Simulation summary

[SevenNet-l3i5 (machine-learned potential)] Mo3Ru [Immm]: cell volume per atom = 15 Å³/atom
[PET-MAD-S 1.6+D3(BJ) (machine-learned potential)] Be2PAt [I-42d]: Voigt–Reuss–Hill shear modulus = 34.78 GPa, E_Hill = 86.30 GPa, elastic modulus C11 = 84.89 GPa, elastic modulus C12 = 31.74 GPa, elastic modulus C13 = 42.56 GPa, elastic modulus C33 = 100.3 GPa
[r²SCAN+D3(BJ)] ordered GaTe0.75Se0.25 [P3m1], +1.5% [0001]/[11-20] shear strain: wavenumber of the lowest-lying optical phonon at the Brillouin zone centre (negative if imaginary) = 16.34 cm⁻¹
[HSE06] ordered Cs2Si0.5Ge0.5S3 [Cm], at 8 gigapascals: cell volume per atom = 26 Å³/atom